First-principles data

Formula & Symmetry & System & Method & Result \\
\hline
Mo2 S1 Te3 & P3m1, #156 & Sb dopant on a Te site (site 3 of 3), x_Sb = 16.7% & rev-vdW-DF2 & lattice constant a 3.400 Å; cell length c 13.73 Å; doped-site bond distance d_avg, averaged over the 3 nearest neighbours 2.840 Å; change in cell volume per atom -1.394 % \\
Al4P2AsSb & R3m & - & DFT (PBE) & lattice constant a 4.057 Å; cell length c 39.88 Å \\
Ca2 F6 Sr1 & I4/mmm, #139 & In dopant on a Ca site, x_In = 10% & r2SCAN meta-GGA & lattice constant a 3.934 Å; cell length c 16.78 Å; doped-site bond distance d_avg, averaged over the 8 nearest neighbours 2.431 Å; change in cell volume per atom 0.719 % \\
B3 magnesium telluride & - & Se dopant on a Te site, 1 in every 16 substituted & DFT (PBE) & lattice constant a 6.474 Å; doped-site bond distance d_avg, averaged over the 4 nearest neighbours 2.636 Å; change in cell volume per atom -1.534 % \\